{"compound": "tetragonal Pb2MoO5 (dilead molybdate)", "space_group": "I4mm", "method": "BEEF-vdW", "median energy of the optical transitions [eV]": 5.862}
{"compound": "Mg2TeSe", "space_group": "P4/mmm", "method": "MS1", "median energy of the optical transitions [eV]": 5.366, "energy of mixing from MgSe and MgTe in the Fm-3m structure [meV/atom]": 57.17}
{"compound": "orthorhombic Cu2ZnTiS4", "space_group": "Pmn2_1", "method": "DFT (PBEsol)", "median energy of the optical transitions [eV]": 2.743}
{"compound": "Cu2CdGeSe3S", "space_group": "Cm", "method": "HSE06 hybrid DFT", "median energy of the optical transitions [eV]": 4.902}
{"compound": "monoclinic Ga2SeSTe", "space_group": "Cc", "method": "HSE06 hybrid DFT", "median energy of the optical transitions [eV]": 6.146}
{"compound": "KNaAg2I4", "space_group": "I222", "method": "HSE06 hybrid DFT", "median energy of the optical transitions [eV]": 7.303}
{"compound": "tetragonal CsKTeCl4I2", "space_group": "I-4m2", "method": "mBJ", "median energy of the optical transitions [eV]": 5.156}
{"compound": "Zr4CuAu3In4", "space_group": "P-43m", "method": "r2SCAN meta-GGA", "median energy of the optical transitions [eV]": 2.048, "energy of mixing from ZrAuIn and ZrCuIn in the F-43m structure [meV/atom]": 8.804}
{"compound": "Ir4As4Te3Se", "space_group": "R3", "method": "HSE06 hybrid DFT", "median energy of the optical transitions [eV]": 4.680, "energy of mixing from IrAsTe and IrAsSe in the P213 structure [meV/atom]": 20.74}
{"compound": "CsKRb2Ca4As4", "space_group": "I4mm", "method": "DD-RSH-CAM", "median energy of the optical transitions [eV]": 4.724}
{"compound": "orthorhombic ordered ZnSn0.5Ge0.5N2", "space_group": "Pmn2_1", "method": "DFT (PBEsol)", "median energy of the optical transitions [eV]": 6.035}
{"compound": "trigonal InSnO3", "space_group": "P-31m", "method": "HSE06 hybrid DFT", "median energy of the optical transitions [eV]": 8.380}